When GaFeMnMo (F-43m) is calculated with r²SCAN, the single-crystal elastic constant C44 is 140.3 GPa, the ν_VRH is 0.283, the longitudinal wave velocity of the polycrystalline aggregate is 6.761 km/s, the speed of sound (shear waves, polycrystal) is 3.721 km/s and the elastic Debye temperature θ_D is 534.9 K.

When a neutral Pt-site vacancy (site 1 of 5) in Ni3Pt5Si8 (Pm) (simulation box of 32 atoms) is calculated with HSE, the N(E) within ~0.4 eV of E_F is 0.192 states/eV per atom.

When the (111) facet of WCs2Br6 (Fm-3m) (12.2 Å thick) is calculated with optB88-vdW (remark: doubtful: it includes the strain energy of another functional's geometry), the surface energy σ is 0.2 J/m².

When Ge substituting for Sn in LaAg2Sn (P63/mmc) (1 in 8) is calculated with r²SCAN, the lattice parameter a is 4.788 angstrom, the c lattice constant is 9.656 angstrom, the average nearest-neighbor distance at the 6-coordinate dopant site is 2.822 angstrom and the change in average atomic volume is -0.834 %.